First-principles data

| Compound | Space group | System | Functional | Remark | Result |
|---|---|---|---|---|---|
| (010)-oriented YWO4 surface | Cmmm, No. 65 | 3.4 Å film | HSE06 | - | density of states within about 0.2 eV of the Fermi energy 0.316 states/eV per atom |
| CaInN | - | (100) film, about 11 Å thick (on the ordered crystal's own axes), with Ag for the outermost In | HSE06 | - | density of states within about 0.2 eV of the Fermi energy 0.421 states/eV per atom |
| HfZrVS6 | P312, No. 149 | - | HISS | doubtful: the run may have ended in a false, metastable or unconverged electronic or spin state | density of states within about 0.2 eV of the Fermi energy 0.331 states/eV per atom; spin polarization near the Fermi level 63.78 % |
| (110)-oriented GaSn2Sb surface | I-42d, No. 122 | 6.7 Å film | HSEsol | - | density of states within about 0.2 eV of the Fermi energy 0.166 states/eV per atom |
| ScRhPtIn | - | (100) film, about 11 Å thick, with Sn for the outermost In | BEEF-vdW | doubtful | density of states within about 0.2 eV of the Fermi energy 0.484 states/eV per atom |
| Pt (platinum) | - | (111) facet, 9.0 Å film | TM | - | density of states within about 0.2 eV of the Fermi energy 1.850 states/eV per atom |
| ZrAuCu | I4mm, No. 107 | - | mBEEF | - | density of states within about 0.2 eV of the Fermi energy 0.516 states/eV per atom; mean carrier speed at the Fermi energy 2.296 10⁵ m/s |
| Mg3YCu3 | - | (0001) film, about 9 Å thick (on the ordered crystal's own axes) | PBEsol | - | density of states within about 0.2 eV of the Fermi energy 0.599 states/eV per atom |
| BaCoSi2 | - | (100) film, about 10 Å thick (on the ordered crystal's own axes) | PBEsol | - | density of states within about 0.2 eV of the Fermi energy 0.812 states/eV per atom |
| HfIr2In | I4/mmm | - | rev-vdW-DF2 | - | density of states within about 0.2 eV of the Fermi energy 0.227 states/eV per atom; mean carrier speed at the Fermi energy 8.670 10⁵ m/s |
| (100)-oriented Sr2Pd surface | I4/mcm, No. 140 | 7.4 Å film | r2SCAN+D3(BJ)-ATM | - | density of states within about 0.2 eV of the Fermi energy 0.469 states/eV per atom |
| Mg4In3 | Immm, No. 71 | - | r2SCAN | - | density of states within about 0.2 eV of the Fermi energy 0.375 states/eV per atom |